Computed values

| Compound | Space group | Case | Method | Remark | Result |
|---|---|---|---|---|---|
| Sr3Rh8B6 | Fmmm | C substituting for B (5-fold site), 1 in 12 | r2SCAN+SOC | - | average DOS within approximately ±0.4 eV of the Fermi level 0.250 states/eV per atom |
| W2SSeTe2 | P3m1 | P substituting for S, 1 in 4 | MACE-MPA-0+D3(BJ) (machine-learned potential) | - | substitution energy 1.2 eV |
| antimony phosphide (SbP) | P-1, triclinic | point defect Oᵢ⁰, 36-atom supercell | r2SCAN+D3(BJ) | - | average DOS within approximately ±0.4 eV of the Fermi level 0.139 states/eV per atom |
| CsIF(101) | I4/mmm, tetragonal | 8.5 Å slab | EV93 | - | ionization potential (IP) 4.1 eV |
| Y2Pd2In | P4/mbm | (100) surface, 11.5 Å film | HISS | - | calculated bandgap energy 0.0 eV |
| HCdOF | - | (010) slab, thickness t ≈ 11 Å (ordered-cell indices), Cl substitution at the outermost F sites | HSE | - | ionization potential (IP) 8.2 eV |
| Ti2Ru3Ga | P-3m1 | (10-10) surface, 3.7 Å film | GGA-PBEsol | doubtful | average DOS within approximately ±0.2 eV of the Fermi level 1.174 states/eV per atom |
| Ni₅Co₆ | C2/m, monoclinic | - | MACE-MPA-0 (machine-learned potential) | - | compression modulus 221 GPa |
| AuSn₅P₄ | I4/mmm, tetragonal | - | SG4 | doubtful: it includes the strain energy of another functional's geometry | ΔE_f -0.1 eV/atom |
| SrAg₂Te₂(001) | C2/c, monoclinic | 6.8 Å slab | GGA-PBEsol | - | electron affinity χ 3.8 eV |
| Sc₂Rh₅CuB₂ | P4/mbm, tetragonal | point defect Cu_Rh⁰ (4-fold site), relative to the pure elements, supercell of 40 atoms | LDA | doubtful: it includes the strain energy of another functional's geometry | formation energy E_f 1.2 eV |
| La₂FePdO₆ | R-3, rhombohedral | - | r²SCAN | not the ground state | lattice constant a 5.679 angstrom; c-axis lattice parameter 13.36 angstrom |
| zirconium disilicide (ZrSi₂) | C2/c, monoclinic | point defect Sr_Zr, 1-in-10 replacement | HSE12s | - | average DOS within approximately ±0.4 eV of the Fermi level 0.167 states/eV per atom |
| Ga₂Te₂BrI | Cm, monoclinic | point defect Te_I⁰, relative to the pure elements, supercell of 36 atoms | PET-OMat-S+D3(BJ) (machine-learned potential) | - | formation energy E_f 1.8 eV |
| NiAl3 | Pnma | Fe substituting for Al (3-fold site), 8.33% Fe | HSE03 | - | average DOS within approximately ±0.4 eV of the Fermi level 0.200 states/eV per atom |
| SrHfP₂ | R3m, rhombohedral | - | GGA-PBEsol | - | average DOS within approximately ±0.4 eV of the Fermi level 0.201 states/eV per atom |
| Ba2SrCa | P4mm | neutral Ba-on-Sr antisite, 32-atom cell | r2SCAN+SOC | - | average DOS within approximately ±0.4 eV of the Fermi level 1.339 states/eV per atom |
| cobalt phosphoselenide (CoPSe) | Pca2₁, orthorhombic | point defect As_P, 1-in-8 replacement | r2SCAN+rVV10 | - | substitution energy 0.4 eV |
| ordered BaGa₁.₅Al₀.₅ | Fmmm, orthorhombic | point defect La_Ba (next to 4 Al and 8 Ga), 1-in-8 replacement | r²SCAN | - | substitution energy -0.3 eV |
| Sc₂Ge(001) | P4/nmm, tetragonal | 22.3 Å slab | HSE | - | average DOS within approximately ±0.2 eV of the Fermi level 0.294 states/eV per atom |
| In₂AlAs₂Sb | Cm, monoclinic | point defect Te_As (next to 1 Al and 3 In), 1-in-12 replacement | r²SCAN | - | calculated widest band gap in the vicinity of the Fermi level 0.384 eV; calculated ε(lowest unoccupied) − ε(highest occupied) 0.000 eV |
| rock-salt cadmium sulphide | - | point defect Fe_Cd, 1-in-27 replacement | GGA-PBEsol | doubtful | substitution energy 1.1 eV |
| RbKCd₂As₂ | P4mm, tetragonal | point defect V_K⁰, relative to the pure elements, supercell of 24 atoms | PET-OMAD-S (machine-learned potential) | - | formation energy E_f 1.5 eV |
| CaTlI3 | P21/m | - | vdW-DF-cx | - | average electron effective mass 0.67 m_e |